HfSSe (space group P3m1, #156) | optB88-vdW | lowest zone-center optical phonon frequency (negative if imaginary) 100.3 1/cm
B2NP (space group R3m, #160), biaxially strained by -0.8% in the (0001) plane | LDA | lowest zone-center optical phonon frequency (negative if imaginary) 294.4 1/cm